{"compound": "gas-phase dissociative electron attachment e⁻ + As(tBu)Cl2 → As(tBu)Cl⁻ + Cl", "method": "ωB97M-V//ωB97X-D3(BJ)", "remark": "not checked against measurements", "0 K thermochemical threshold energy [eV]": 1.99}
{"compound": "alpha-Al2O3", "space_group": "R-3c", "system": "Cl on O's site next to a vacancy of Al, charge +1, spin 1/2, about C1 symmetry, nucleus: O with 3 Al at 1.78 to 1.87 Å, 4.3 Å from the atom with the most spin", "method": "DD-PBE0 on HSE06 geometries", "remark": "the ground state is unsure", "isotropic ¹⁷O HFCC [MHz]": -5.66, "¹⁷O anisotropic hfi parameter (A∥ − a)/2 [MHz]": -3.13, "¹⁷O quadrupole coupling constant [MHz]": 3.94, "Voronoi atomic spin population ρ [electrons]": 0.017}
{"compound": "SiF* + * → F* + Si* on Mo(111), with * a surface site", "method": "r2SCAN+rVV10//rev-vdW-DF2", "remark": "the same calculation in rev-vdW-DF2 missed its lab check", "activation barrier relative to the adsorbed reactant [eV]": 0.16}
{"compound": "bare Cu(111) versus amorphous HfO2 with 6.7 OH per nm²", "system": "initial uptake of (cyclopentadienyl)tris(dimethylamido)hafnium after the inhibitor 1,3-dimethylimidazol-2-ylidene (100 Pa; a layer with a one-molecule gap in each cell wherever it stays), precursor at 10 Pa", "method": "transition-state theory on optB88-vdW//r2SCAN+rVV10 (no better than guessing on published processes)", "remark": "r2SCAN+rVV10 missed its lab check on sticking probabilities; first steps on ideal surfaces, not a film's selectivity; one patch of a glass that a learned potential made; this approach missed its lab check on selectivity; uptake on Cu(111) is rough", "log10 of the relative uptake rate on Cu(111) versus HfO₂ at 250 °C": -13.0, "log10 of the relative uptake rate on Cu(111) versus HfO₂ at 350 °C": -11.9}
{"compound": "splitting of a free PH₂(NH₂) molecule into neutral PH(NH₂) and H fragments", "method": "ωB97M-V//ωB97X-D3(BJ)", "remark": "not checked against measurements; a structure keeps a stray imaginary mode", "bond cleavage energy at 0 K [eV]": 3.18}
{"compound": "in-layer N interstitial defect in free-standing ML 1T-SnSe₂", "method": "rev-vdW-DF2", "remark": "the same atoms are lower as another defect; such values missed their lab check", "(2+/+) CTL above the VBM [eV]": -0.54, "(2+/+) CTL below the CBM [eV]": 1.26, "Fermi-level position of the +2/+1 charge-state transition, with the vacuum level as zero [eV]": -6.72, "(+/0) CTL above the VBM [eV]": -0.02, "(+/0) CTL below the CBM [eV]": 0.74, "Fermi-level position of the +1/0 charge-state transition, with the vacuum level as zero [eV]": -6.20}
{"compound": "anatase-type TiO₂ containing 2 interstitial H and 1 Ti-site Be for every 8 formula units", "system": "lowest-energy configuration found, relaxed to zero stress, space group P1, parent anatase axes with a ≤ b, single domain at 0 K and constant strain", "method": "r2SCAN+rVV10 with PBEsol's Born charges and ε∞", "remark": "this method missed its lab check", "mean static dielectric constant ε0": 34.9, "εs along a": 36.3, "static dielectric constant along b": 45.0, "c-axis static κ": 23.3}
{"compound": "amorphous mixed oxide of indium, gallium and zinc in the atomic proportions 1:2:1", "system": "O atom (bonded to 1 In, 2 Ga and 1 Zn at 1.84 to 2.25 Å), pristine structure from quench run 3", "method": "r2SCAN with semicore states", "remark": "such values missed their lab check; a learned potential made the glass", "¹⁷O quadrupolar coupling constant C_Q [MHz]": 2.50}
{"compound": "*CoCl₂ + *H → *CoCl + *HCl on the mixed Al/Co-terminated CoAl(110) surface", "method": "rev-vdW-DF2", "remark": "the program warned about an electronic state", "length of the breaking Co-Cl bond in the transition state [angstrom]": 3.81, "Cl-H separation at the saddle point for the nascent bond [angstrom]": 1.30, "imaginary frequency of the transition state (magnitude, rigid slab) [cm-1]": 37, "total net Bader charge of the adsorbed species in the TS geometry [e]": -0.89, "E_ZPE(TS) − E_ZPE(IS) [eV]": 0.00}
{"compound": "amorphous HfO2 between TiN(001) electrodes with 5.2 more O per nm²", "system": "Hf atom (bonded to 7 O at 2.04 to 2.25 Å; 3.4 Å into the amorphous HfO2 from the electrode's outer plane) in a stack", "method": "r2SCAN ΔSCF", "remark": "atoms' shifts narrowly missed their lab check; one small model of the interface; the stack has a lower, rebuilt form; the oxide's binding energies are probably too high", "Hf 4f binding-energy shift from gaseous HfF₄ (Fermi-level reference for the solid, vacuum-level reference for the gas) [eV]": -8.87}
{"compound": "gas-phase reaction CH3CH2SH + Si(O)(OSiH3)3 → CH2CH2SH + Si(OH)(OSiH3)3", "system": "second reactant: a molecular model of a non-bridging oxygen, which is an Si-O radical; surface modeled: silica", "method": "transition-state theory with Eckart tunneling on ωB97M-V//ωB97X-D3(BJ)", "remark": "not checked against measurements; overstated, as the saddle lies below the reactants", "log₁₀ reaction probability per collision (100 °C, high-pressure limit)": -5.7, "log₁₀ reaction probability per collision (200 °C, high-pressure limit)": -6.1, "log₁₀ reaction probability per collision (300 °C, high-pressure limit)": -6.3, "log₁₀ reaction probability per collision (400 °C, high-pressure limit)": -6.4}
{"compound": "rutile TiO₂ with 1 Ti replaced by Sc and 1 by P in a supercell of 8 formula units", "system": "minimum-energy configuration among those examined, no residual stress, sp. gr. Cm, rutile parent-cell axes (a ≤ b)", "method": "DFT (LDA)", "remark": "not checked against measurements; the cell is polar, so this may be a frozen ferroelectric's response; undoped rutile TiO2 comes out much too soft; includes local shifts around the defects", "formal-charge ionic polarization [μC cm⁻²]": 17.0}
{"compound": "(001)-oriented TiO₂/SiO₂ superlattice in the rutile structure", "system": "fully relaxed P4̄21m cell, repeat of 2 + 2 cation layers, referred to ideal rutile axes, a no longer than b", "method": "DFT (LDA)", "remark": "not checked against measurements; functionals disagree on whether it's polar; undoped rutile TiO2 comes out much too soft", "formal-charge ionic polarization [μC cm⁻²]": 0.0}
{"compound": "BN", "space_group": "F4̄3m, No. 216", "system": "O-vacancy pair (ON–VB), charge -2, C3v symmetry, atom: the defect's O, with 3 B as neighbours", "method": "DFT (r2SCAN)", "maximum eigenvalue of the atom's 3×3 on-site Hessian block (all other atoms frozen) [eV/Å²]": 31.9, "second-largest eigenvalue of the single-atom Hessian (all other atoms frozen) [eV/Å²]": 30.6, "self-force constant along the softest principal axis with the rest of the lattice frozen [eV/Å²]": 20.3}
{"compound": "an isolated pair of neutral C and Sb atoms", "system": "lowest electronic state found, head-on collision, by centre-of-mass energy", "method": "scalar-relativistic CCSD(T)", "remark": "not checked against measurements", "r_min(E = 1000 eV) [angstrom]": 0.4299, "r_min(E = 3000 eV) [angstrom]": 0.2731}
{"compound": "chlorine at the Σ9 (221)[11̄0] symmetric tilt grain boundary in fcc copper", "system": "solute coverage of one atom per 0.77 nm²", "method": "DFT-PBEsol", "remark": "only its sign in r2SCAN was checked against measurements", "Rice-Wang embrittlement energy per solute atom, signed negative for embrittlers and positive for cohesion enhancers, solute not redistributed after cleavage [eV]": -2.69}
{"compound": "InAs (F-43m) at a substitutional C doping level of 5.6×10²⁰ cm⁻³ (As-site dopant fraction x = 3.12%)", "system": "periodically arranged neutral impurities, cell dimensions from r2SCAN+rVV10 for the undoped crystal, no spin-orbit interaction", "method": "TASK on r2SCAN geometries", "remark": "the same calculation in HSE06 missed its lab check", "upward shift of the absorption onset energy [eV]": 0.245, "hole Drude effective mass [mₑ]": 0.475, "unscreened plasma frequency [eV]": 1.27}
{"compound": "hydroxylated m-ZrO₂(1̄11) surface (4.5 bridging OH/nm²)", "system": "reaction O-H* + Ru(tmm)(CO)3 → O-Ru(CO)3(tmm·H)* (Ru(tmm)(CO)3 = tricarbonyl(trimethylenemethane)ruthenium) at a full inhibitor layer of butanal (bound by butanal + H* → C4H9O*; 3.0 per nm²), A = 1.33 nm², P = 10 Pa", "method": "transition-state theory on ωB97M-V//r2SCAN+rVV10", "remark": "not checked against measurements; from a constrained structure, not a true saddle; the product can fall back, so it assumes a further step that takes 1 s; the true top may be higher; with estimated vibrations", "base-10 logarithm of the per-site net rate in s⁻¹ at 150 °C, assuming no competing reactions": -22.5, "base-10 logarithm of the per-site net rate in s⁻¹ at 250 °C, assuming no competing reactions": -20.8, "base-10 logarithm of the per-site net rate in s⁻¹ at 350 °C, assuming no competing reactions": -19.6}
{"compound": "TaC", "space_group": "Fm3̄m, No. 225", "system": "random distribution of Cl on the C sublattice, 12.0 defects per 100 lattice sites, i.e. 24% of the C sublattice", "method": "DFT-PBEsol", "remark": "the lattice partly rebuilt itself on relaxing; a cell changed shape, which a film might not allow; not fully relaxed", "electronic density of states at the Fermi energy, N(EF) [states/(eV atom)]": 0.37}
{"compound": "P21/c monoclinic phase of ZrO₂ with Ca dopants at 3.12% of cation sites and charge-neutralizing O vacancies at 1.56% of sites", "system": "Zr₃₁CaO₆₃ SQS supercell, one configuration, matched to the polar phase's (001) plane at -3% biaxial strain, own lowest-energy orientation", "method": "DFT-PBEsol", "remark": "not checked against measurements", "energy above the polar Pca2_1 film [meV per formula unit]": -32.0}
{"compound": "Br-loss channel forming WCl₃⁻ in DEA to gaseous WCl₃Br", "method": "CCSD(T)//ωB97X-D3(BJ)", "remark": "not checked against measurements", "0 K thermochemical threshold energy [eV]": 1.28}
{"compound": "gas-phase conversion of Ir(acac)(cod) to Ir(SiH₃)₂(acac)(cod) via oxidative addition of Si₂H₆", "system": "acac: acetylacetonate, cod: 1,5-cyclooctadiene", "method": "ωB97X-D3(BJ)", "change in entropy from reactants to products at 298 K and 1 bar [J/(mol K)]": -176.1, "ZPE correction to ΔH_rxn [kJ mol⁻¹]": 10.7}
{"compound": "C₂H₅* → C₂H₄* + H* on the Si-terminated CoSi₂(111) surface", "method": "RPBE//rev-vdW-DF2", "remark": "the barrier may be too low, as DFT didn't follow the whole path", "activation barrier relative to the adsorbed reactant [eV]": 1.43}
{"compound": "amorphous In-Ga mixed oxide with a molar In-to-Ga ratio of 3:1", "system": "In atom (bonded to 6 O; to 5 O without the defect; 3.04 Å from the defect) at an O vacancy holding two H (charge +2; as one H on metal and a hydroxyl; the missing O was bonded to 1 In and 2 Ga; nearest metals In at 1.8 Å, Ga at 1.8 Å, Ga at 2.7 Å, Ga at 2.9 Å and Ga at 3.5 Å)", "method": "DFT (r2SCAN)", "remark": "not checked against measurements; a learned potential made the glass; without the cell's charged background, about 0.2 eV higher per unit of positive charge; with the core hole its sign may differ", "ΔEB(In 1s, initial state) with respect to the pristine-film In average [eV]": -0.21, "initial-state In 1s core-level binding energy shift relative to the same atom in the defect-free structure [eV]": -0.15}